Computed values

- •Ge≡Ge3 defect near the HfO2/Ge(001) interface, 0.7 Å into the Ge from interface 2, the lower (001) face of Ge against HfO2, total charge 0, reaction: Ge• + H2 → Ge-H + H: HISS + transition-state theory with a kT/h prefactor (remark: one path at one site in one model; the released atom ends up bonded, not free; an end point may not be fully relaxed; may include a change elsewhere in the stack; more than one step, with one saddle converged; not checked against measurements) zero-point-corrected log10 of the reverse reaction rate in s⁻¹ at 125 °C 6.3, zero-point-corrected log10 of the reverse reaction rate in s⁻¹ at 400 °C 9.2
- Ge dangling bond backed by two Si and one Ge near the interface of SiO2 on relaxed Si0.25Ge0.75(001), 0.9 Å into the Si0.25Ge0.75 from interface 1, total charge 0, reaction: Ge-H → bare Ge + H in a nearby bond: HISS + transition-state theory with a kT/h prefactor (remark: one path at one site in one model; the products have a lower arrangement; the same calculation in HSE06 missed its lab check) zero-point-corrected log10 of the reverse reaction rate in s⁻¹ at 125 °C 7.8, zero-point-corrected log10 of the reverse reaction rate in s⁻¹ at 400 °C 10.1
- near-interfacial V_O in model 2 of an amorphous SiO2/InGaZnO4 bilayer, both layers amorphous, 3.2 Å into the amorphous InGaZnO4 from interface 1, total charge +2, reaction: H in the O vacancy + H on a nearby anion → the vacancy + H2: r2SCAN + transition-state theory with a kT/h prefactor (remark: one path at one site in one model; the products have a lower arrangement; the end differs between HSE06 and r2SCAN; not checked against measurements) zero-point-corrected log10 of the reverse reaction rate in s⁻¹ at 125 °C 10.5, zero-point-corrected log10 of the reverse reaction rate in s⁻¹ at 400 °C 11.7
- an N dangling bond (backed by two Si) near the interface of nitrided SiO2 on Si0.75Ge0.25(110) strained to Si, 0.3 Å into the amorphous SiO2 from interface 2, total charge +1, reaction: N-H + H in a bond of the channel → bare N + H2: HSE06 + transition-state theory with a kT/h prefactor (remark: one path at one site in one model; the atom ends bonded to another, not bare; a route with other bond changes is lower; not checked against measurements) zero-point-corrected log10 of the reverse reaction rate in s⁻¹ at 125 °C -10.0, zero-point-corrected log10 of the reverse reaction rate in s⁻¹ at 400 °C -0.4
- threefold-coordinated Si atom (Si_3≡Si•) near the interface of HfO2/SiO2 on Si(001), 0.6 Å into the Si from interface 4, the lower (001) face of Si against SiO2, total charge 0, reaction: Si• + NH3 → Si-NH2 + H: HSE06 + transition-state theory with a kT/h prefactor (remark: one path at one site in one model; the bonds that change differ from those named; the released atom ends up bonded, not free; the products have a lower arrangement; not checked against measurements) zero-point-corrected log10 of the reverse reaction rate in s⁻¹ at 125 °C 8.3, zero-point-corrected log10 of the reverse reaction rate in s⁻¹ at 400 °C 10.4
- undercoordinated As with one dangling bond, two bonds to Ga and one to Al near the interface of Al2O3-capped, As-terminated GaAs(001), 1.0 Å into the GaAs from interface 2, the lower As-terminated (001) face of GaAs against Al2O3, total charge 0, reaction: As-H → bare As + H in a nearby bond: RPBE + transition-state theory with a kT/h prefactor (remark: one path at one site in one model; the bonds that change differ from those named; the products have a lower arrangement; not checked against measurements) zero-point-corrected log10 of the reverse reaction rate in s⁻¹ at 125 °C 9.6, zero-point-corrected log10 of the reverse reaction rate in s⁻¹ at 400 °C 11.2
- a Si dangling bond (backed by two N and one O) near the interface of Si4O5N2 on Si(001), 4.1 Å into the amorphous Si4O5N2 from interface 1, total charge 0, reaction: Si-H + H2O → Si-OH + H2: r2SCAN+rVV10 + transition-state theory with a kT/h prefactor (remark: one path at one site in one model; an end point may not be fully relaxed; more than one step, with one saddle converged; not checked against measurements) zero-point-corrected log10 of the reverse reaction rate in s⁻¹ at 125 °C -14.3, zero-point-corrected log10 of the reverse reaction rate in s⁻¹ at 400 °C -3.0
- Si dangling bond with two Ge back bonds and one O back bond near the interface between a HfO2/SiO2 stack and Si0.75Ge0.25(001) strained to the Si lattice constant, 0.4 Å into the Si0.75Ge0.25 from interface 4, the lower (001) face of Si0.75Ge0.25 against SiO2, total charge +1, reaction: Si-H → bare Si + H in a nearby bond: r2SCAN + transition-state theory with a kT/h prefactor (remark: one path at one site in one model; the bonds that change differ from those named; the same calculation in HSE06 missed its lab check) zero-point-corrected log10 of the reverse reaction rate in s⁻¹ at 125 °C 0.3, zero-point-corrected log10 of the reverse reaction rate in s⁻¹ at 400 °C 5.7